Simulation summary

An In atom (neighbours O at 2.10, 2.14, 2.27 and 2.44 Å; H at 1.78 Å; nearest metal Ga at 3.27 Å; 1.78 Å from the defect) at an O vacancy holding one H (charge -1; as H on metal; the missing O was bonded to 3 In; nearest metals In at 2.0 Å, In at 2.6 Å, In at 2.9 Å, Zn at 3.1 Å and In at 3.6 Å) in low-density a-InGaZnO4 (ρ = 4.75 g/cm³) was studied in r2SCAN meta-GGA (remark: such values missed their lab check, which had only other elements; a learned potential made the glass; metals trap two of the electrons, and in HSE06 such forms are almost never as stable as charge +1; the sign means little, as η is near 1), where its ¹¹⁵In quadrupole coupling C_Q (eQV_zz/h) equals 321 MHz and its asymmetry ηQ of the quadrupole coupling tensor equals 0.99.